DFT results

Task: estimate the r2SCAN result for Fe3Ni2 [Pmna].
Answer: free-carrier plasma frequency 6.21 eV, Fermi-surface rms average of vF 5.20 ×10⁵ m/s, ρλ 8.46 ×10⁻¹⁶ Ω m², smallest intraband plasma frequency 5.70 eV, highest plasma frequency ωp in any direction 7.00 eV and resistivity–mean free path product along the best axis 5.79 ×10⁻¹⁶ Ω m²

Q: What does r2SCAN give for Ag2Au3Zn4 [C2/m]?
A: The free-carrier plasma frequency is 8.31 eV, the Fermi-surface rms average of vF is 13.0 ×10⁵ m/s, the ρλ is 9.59 ×10⁻¹⁶ Ω m², the smallest intraband plasma frequency is 7.41 eV, the highest plasma frequency ωp in any direction is 8.74 eV and the resistivity–mean free path product along the best axis is 8.83 ×10⁻¹⁶ Ω m².

Task: estimate the r2SCAN result for Ta4Cu3 [P6/mmm].
Answer: free-carrier plasma frequency 3.94 eV, Fermi-surface rms average of vF 3.66 ×10⁵ m/s, ρλ 12.8 ×10⁻¹⁶ Ω m², smallest intraband plasma frequency 3.36 eV, highest plasma frequency ωp in any direction 4.91 eV and resistivity–mean free path product along the best axis 9.64 ×10⁻¹⁶ Ω m²

Task: estimate the r2SCAN result for AgIn2Ga [Amm2].
Answer: free-carrier plasma frequency 8.09 eV, Fermi-surface rms average of vF 12.1 ×10⁵ m/s, ρλ 9.59 ×10⁻¹⁶ Ω m², smallest intraband plasma frequency 7.44 eV, highest plasma frequency ωp in any direction 8.49 eV and resistivity–mean free path product along the best axis 8.81 ×10⁻¹⁶ Ω m²

Task: estimate the r2SCAN result for YScRuO6 [P-31c].
Answer: free-carrier plasma frequency 1.06 eV, Fermi-surface rms average of vF 1.17 ×10⁵ m/s, ρλ 54.8 ×10⁻¹⁶ Ω m², smallest intraband plasma frequency 0.97 eV, highest plasma frequency ωp in any direction 1.22 eV and resistivity–mean free path product along the best axis 41.1 ×10⁻¹⁶ Ω m²

Task: estimate the r2SCAN result for TaNb2B6 [P6/mmm].
Answer: free-carrier plasma frequency 8.30 eV, Fermi-surface rms average of vF 8.63 ×10⁵ m/s, ρλ 6.46 ×10⁻¹⁶ Ω m², smallest intraband plasma frequency 8.21 eV, highest plasma frequency ωp in any direction 8.48 eV and resistivity–mean free path product along the best axis 6.35 ×10⁻¹⁶ Ω m²

Task: estimate the r2SCAN result for Ba2CaAlGe2 [Ibam].
Answer: free-carrier plasma frequency 1.79 eV, Fermi-surface rms average of vF 2.82 ×10⁵ m/s, ρλ 46.1 ×10⁻¹⁶ Ω m², smallest intraband plasma frequency 1.43 eV, highest plasma frequency ωp in any direction 2.04 eV and resistivity–mean free path product along the best axis 37.3 ×10⁻¹⁶ Ω m²

Task: estimate the r2SCAN result for AlB2-type CaGa2 [P6/mmm].
Answer: free-carrier plasma frequency 4.48 eV, Fermi-surface rms average of vF 6.14 ×10⁵ m/s, ρλ 16.4 ×10⁻¹⁶ Ω m², smallest intraband plasma frequency 4.34 eV, highest plasma frequency ωp in any direction 4.56 eV and resistivity–mean free path product along the best axis 15.9 ×10⁻¹⁶ Ω m²